TM gives a neutral Ge interstitial in GeNb2SiSb2 [P-4m2] (24-atom cell, from the pure elements) (remark: doubtful: it includes the strain energy of another functional's geometry) a defect formation energy of 4.30 eV.

optB86b-vdW gives a neutral Ni vacancy (4-fold site) in AgNi5Te8 [I-4m2] (28-atom cell, from the pure elements) (remark: doubtful: it includes the strain energy of another functional's geometry) a defect formation energy of 0.29 eV.

r²SCAN-L gives the V_Mg^{0} defect in orthorhombic MgPtPdAg [No. 47] (32-atom cell, from the pure elements) (remark: doubtful: it includes the strain energy of another functional's geometry) a defect formation energy of 2.80 eV.

r²SCAN+D3(BJ) predicts that the V_Ge^{0} defect in orthorhombic Si4C3Ge [No. 26] (32-atom cell, from the pure elements) has a defect formation energy of 3.14 eV.

SOGGA predicts that a neutral As vacancy in La2PdAs [Cmcm] (32-atom cell, from the pure elements) (remark: doubtful: it includes the strain energy of another functional's geometry) has a defect formation energy of 3.64 eV.

SevenNet-0 (machine-learned potential) gives a neutral In-on-Sc antisite in MgSc2InN [P4/mmm] (30-atom cell, from the pure elements) a defect formation energy of 2.67 eV.

DFT-HSE06 predicts that a neutral Bi-on-In antisite (next to 4 Ag, 3 Bi and 8 In) in Ag2In3Bi [Fmm2] (36-atom cell, from the pure elements) (remark: doubtful: it includes the strain energy of another functional's geometry) has a defect formation energy of 0.35 eV.

DFT-PBEsol gives a neutral Zr vacancy in ZrNbB2 [Amm2] (28-atom cell, from the pure elements) a defect formation energy of 5.44 eV.

DFT-PBEsol predicts that the Li_i^{0} defect in trigonal Na2TiF6 [No. 162] (27-atom cell, from the pure elements) has a defect formation energy of -1.52 eV.

DFT-HSE06 gives the v_W^{0} defect (next to 6 Te) in trigonal W2V2S5Te3 [No. 156] (36-atom cell, from the pure elements) (remark: doubtful: it includes the strain energy of another functional's geometry) a defect formation energy of 3.02 eV.

PET-MAD-S 1.6 (machine-learned potential) gives a neutral Mo vacancy in ZrTaMo2S8 [P-6m2] (36-atom cell, from the pure elements) (remark: doubtful: it includes the strain energy of another functional's geometry) a defect formation energy of 6.22 eV.

LAK predicts that the O_i^{0} defect in trigonal SnGeSiO6 [No. 149] (27-atom cell, from the pure elements) (remark: doubtful: it includes the strain energy of another functional's geometry) has a defect formation energy of 4.12 eV.

DFT-PBEsol predicts that the V_Tl^{0} defect (site 2 of 2) in rhombohedral RbLaTl2I6 [No. 146] (30-atom cell, from the pure elements) (remark: doubtful) has a defect formation energy of 1.90 eV.

r²SCAN+rVV10 predicts that the Pd_Au^{0} defect in tetragonal CrPdAu2 [No. 123] (32-atom cell, from the pure elements) (remark: doubtful: it includes the strain energy of another functional's geometry) has a defect formation energy of -0.05 eV.

DFT-HSE06 gives the Pd_Pt^{0} defect (4-fold site) in orthorhombic Ca2Pt3PdSi4 [No. 21] (30-atom cell, from the pure elements) (remark: doubtful: it includes the strain energy of another functional's geometry) a defect formation energy of 0.45 eV.

BEEF-vdW gives the N_i^{0} defect in rhombohedral V3N2 [No. 167] (40-atom cell, V-rich) (remark: doubtful: it includes the strain energy of another functional's geometry) a defect formation energy of 2.23 eV.